compound  space group  method  linear absorption coefficient (direct transitions, 589 nm) [per μm]  limiting efficiency of a 0.5-micrometre-thick solar cell based on the direct absorption spectrum [%]
cubic ThCoBi  No. 216  r2SCAN shifted to the HSE06 gap  72  16.2
cubic Ca3BiBr3  No. 221  r2SCAN+rVV10 shifted to the HSE06 gap  0.00  14.2
pyrochlore Gd2Ru2O7  -  r2SCAN shifted to the HSE06 gap  11  21.4
cubic antiperovskite Mg3PN  -  r2SCAN shifted to the HSE06 gap  0.00  12.0
cubic FrYbCl3  No. 221  r2SCAN shifted to the HSE06 gap with spin–orbit coupling  0.00  9.1
quadruple perovskite DyCu3Fe4O12  Im-3  r2SCAN+U shifted to the HSE06 gap  3.3  21.3
cubic Fe2Pt2O7  No. 227  r2SCAN+U shifted to the HSE06 gap  0.00  2.9
cubic PmRhTe  No. 216  r2SCAN shifted to the HSE06 gap  21  31.0